DFT results

Task: estimate the HSE06@PBE result for a 2D form of Pt2Se3S.
Answer: electron affinity 4.2 eV

Q: What does DFT-r2SCAN give for a sheet of α-TiCl3 [R-3] (2 layers)?
A: The electron affinity is 5.1 eV.

Q: What does DFT (LDA) give for a (010)-oriented monoclinic In4O3Te3 surface [Cm] (slab thickness = 8.3 Å)?
A: The electron affinity is 4.8 eV.

Task: estimate the DFT-PBE result for a (11-20)-oriented rhombohedral Mg4TeSe3 surface [R3m] (slab thickness = 4.3 Å).
Answer: electron affinity 3.2 eV

Q: What does DFT-r2SCAN give for Ge_Sb (6-fold site) in a sheet of antimony selenide (x_Ge = 12.5%) (remark: doubtful)?
A: The electron affinity is 5.0 eV.

Task: estimate the PBE+D3(BJ) result for a 2D form of rhombohedral Sb2STe2 [R3m] (3-layer) (remark: doubtful).
Answer: electron affinity 3.9 eV

Task: estimate the PBE+D3(BJ) result for a 2D form of monoclinic In3GaTe4 [Pm] (3-layer) (remark: doubtful).
Answer: electron affinity 4.3 eV

Task: estimate the WC result for a 2D form of Cr2Si2Te5S (remark: doubtful).
Answer: electron affinity 4.6 eV

Task: estimate the HSE06@PBE result for a (11-20)-oriented LiNbO3-type zinc metagermanate surface [R3c] (slab thickness = 10.2 Å).
Answer: electron affinity 5.7 eV

Q: What does DFT-r2SCAN give for the (11-20) surface of Hg5SSe4 [R3m] (4.3 Å film)?
A: The electron affinity is 4.1 eV.

Task: estimate the PBE+D3 result for a 2D form of rhombohedral BiSbSTe2 [R3m] (1L).
Answer: electron affinity 4.3 eV

Q: What does DFT-PBE give for neutral V_S (site 2 of 3) in a sheet of W4SeS7 (supercell of 36 atoms) (remark: doubtful)?
A: The electron affinity is 4.2 eV.